According to TASK, an O vacancy with added F near the interface of amorphous Al2O3 on amorphous SiO2 (0.5 Å into the amorphous SiO2 from interface 1) (remark: one site in one model; a metastable level in HSE06; includes a wider rearrangement of the stack; the same calculation in HSE06 missed its lab check) has a Fermi level above the amorphous Al2O3 VBM at which charge states +1 and 0 have equal formation energy of 4.53 eV and a Fermi level above the amorphous Al2O3 VBM at which charge states 0 and -1 have equal formation energy of 3.05 eV.